Simulation summary

## thermal ALD of NiSi2 on Si-terminated NiSi2(111) from Ni(tmeda)Cl2, then SiH4, then H2, doses: 10 Pa for 2 s then 100 Pa for 10 s then 100 Pa for 10 s, with 5 s purges, tmeda: tetramethylethylenediamine
a mean-field microkinetic model on rev-vdW-DF2 (worse than guessing on published processes) results
remark: this model missed its lab check; growth from the precursor alone may be false; the model has no sink for the precursor's carbon, so any that stays limits growth; some by-products' volatility is assumed; saturation is unsure, as dense layers rebuild the surface; no growth of NiSi2; that may be false, as this functional puts deposition too far uphill
net Ni growth per cycle at 100 °C: 0.00 atoms/nm²
net Si growth per cycle at 100 °C: 0.00 atoms/nm²
net Ni growth per cycle at 200 °C: 0.14 atoms/nm²
net Si growth per cycle at 200 °C: 0.071 atoms/nm²

## NiSi thermal ALD with alternating Ni(CO)4 and Si3H8 pulses, Ni(CO)4 first, on NiSi(111) with mixed Ni–Si termination, doses: 10 Pa for 2 s then 100 Pa for 10 s, with 5 s purges
a mean-field microkinetic model on r2SCAN+rVV10//rev-vdW-DF2 (worse than guessing on published processes) results
remark: this model missed its lab check; growth from the precursor alone may be false; the model has no sink for the precursor's carbon, so any that stays limits growth; no growth of NiSi, with solid C favoured; that may be false, as this functional puts deposition too far uphill
net Ni growth per cycle at 100 °C: 0.00 atoms/nm²
net Si growth per cycle at 100 °C: 0.00 atoms/nm²

## thermal ALD of Ni2Si on Ni-terminated δ-Ni2Si(100) (axes b < a < c) from Ni(Me-amd)2, then SiHCl3, then H2, doses: 10 Pa for 2 s then 100 Pa for 10 s then 100 Pa for 10 s, with 5 s purges, Me-amd: N,N'-dimethylacetamidinate
a mean-field microkinetic model on r2SCAN+rVV10//rev-vdW-DF2 (worse than guessing on published processes) results
remark: this model missed its lab check; growth from the precursor alone may be false; the precursor already loosens a ligand as it lands; the model has no sink for the precursor's carbon, so any that stays limits growth; unlimited, CVD-like growth from an endless supply of gas, off the film's composition, with solid C favoured; the outcome rests on a by-product's vapour pressure, which is very unsure
net Ni growth per cycle at 400 °C: 130000 atoms/nm²
net Si growth per cycle at 400 °C: 340 atoms/nm²